Simulation summary

## vacancy of S beside a vacancy of S across the layer in free-standing monolayer SnS (puckered)
HSE06 results
remark: such values missed their lab check
(0/+) CTL above the VBM: 0.85 eV
(0/+) CTL below the CBM: 1.39 eV
absolute (+1/0) transition level (vacuum level = 0): -4.37 eV
(-/0) CTL above the VBM: 1.63 eV
(-/0) CTL below the CBM: 0.60 eV
absolute (0/-1) transition level (vacuum level = 0): -3.58 eV

## gas-phase dissociation SnMe3(NEt2)⁺ → SnMe3⁺ + NEt2
ωB97M-V//ωB97X-D3(BJ) results
remark: not checked against measurements
D(0 K): 2.11 eV